Computed values

monoclinic HfO2 (P21/c), Ca_{Hf}–V_{O} / hybrid DFT (HSE06) (remark: the host may rearrange around Ca_Hf–v_O(+2); a lower state of Ca_Hf–v_O(+2) may be missing; the host may rearrange around Ca_Hf(0)) / E_bind (Ca_{Hf} (q = 0) + V_{O} (q = +2) -> (Ca_{Hf}-V_{O}) (q = +2), energy released on pairing): 0.88 eV
langasite-type Ca3Ga3TaSi2O14, Ga–Si antisite pair, charge: 0 / DFT (r2SCAN) / site-exchange energy for two neighboring atoms: 1.04 eV
wurtzite ZnS, P_{S} center / r²SCAN with HSE06 band edges / number of unpaired electrons (q = +2): 1 / number of unpaired electrons (q = +1): 0.00 / number of unpaired electrons (q = 0): 1 / number of unpaired electrons (q = -1): 0.00
wurtzite GaN, V_{Ga} center / r²SCAN with HSE06 band edges / charge-state transition level (-/0) referenced to the VBM: 1.53 eV / charge-state transition level (-/0) under the CBM: 1.67 eV / charge-state transition level (3-/2-) referenced to the VBM: 2.35 eV / charge-state transition level (3-/2-) under the CBM: 0.85 eV
Hf0.05Mo0.95Se2 (R3m), random solid solution / r²SCAN+rVV10 / E_form: -0.77 eV atom⁻¹
rhombohedral Sr3ZnPtO6 (R-3c), V_{O} (q = 0) center, under oxygen-rich conditions / DFT (r2SCAN) / unrelaxed defect formation energy: 4.38 eV / change in total magnetization: 0.0 μB
orthorhombic AgCuS (Pnma), Cl_{S} center / r²SCAN with HSE06 band edges / charge-state transition level (-/+) referenced to the VBM: 0.87 eV / charge-state transition level (-/+) under the CBM: 0.35 eV
pyrochlore Lu2Sn2O7, O_{i} center, under the most favorable growth conditions for the defect / r²SCAN with HSE06 band edges (remark: further charges may be stable) / defect formation energy E^f for a mid-gap Fermi level: 1.97 eV